Simulation summary

We ran rev-vdW-DF2 on cyclo[CCHCHCHCH] adsorbed on Ni-terminated δ-Ni2Si(100) (axes b < a < c) and found that its shortest C–Ni bond length between adsorbate and surface is 1.93 Å, its longest intra-adsorbate C-C bond length is 1.47 Å and its length of the C–H bond in the adsorbed state is 1.09 Å.
We ran LC-ωPBE-D3(BJ)/SMD//B3LYP-D4 on the aqueous cleavage of the Si-N bond of Si(OH)3-NHSiF3 (a cluster model of silicon nitride) by HF2⁻ (3 further explicit waters, etchant at 1 mol/L, associative path) (remark: this method missed its lab check; a lower path may exist; ωB97M-V's Si-N barriers are far below those from measured etch rates) and found that its Gibbs free energy barrier at 25 °C (largest rise from the reactants or any preceding minimum) is 78.2 kJ mol⁻¹ and its log10 of the per-bond transition state theory rate in s⁻¹ at 25 °C in 1 M etchant is -0.9.
We ran scalar-relativistic Hartree-Fock on an isolated pair of neutral Al and Ba atoms (lowest electronic state found, relative to the separate atoms) (remark: not checked against measurements) and found that its two-body interaction energy at 2 Å separation is 5.726 eV, its two-body interaction energy at 2.2 Å separation is 2.950 eV, its two-body interaction energy at 2.4 Å separation is 1.335 eV and its two-body interaction energy at 2.6 Å separation is 0.400 eV.
When Tc replacing Hf in m-HfO₂ (net magnetization 0 μB (q = -3), 1 μB (q = -4), metastable geometry for q = -3) is calculated with HSE06 (remark: one charge is never the lowest (negative U); a lower electronic state was found; such values missed their lab check), the reorganization energy in charge state -3, from the optimized geometry of charge state -4 is 1.01 eV, the electron–phonon coupling strength (Huang–Rhys factor) in charge state -3, from the geometry of charge state -4 is 31, the ħω_eff, charge state q = -3, along the -3/-4 configuration coordinate is 26 meV, the reorganization energy in charge state -4, from the optimized geometry of charge state -3 is 1.06 eV, the electron–phonon coupling strength (Huang–Rhys factor) in charge state -4, from the geometry of charge state -3 is 32 and the ħω_eff, charge state q = -4, along the -3/-4 configuration coordinate is 27 meV.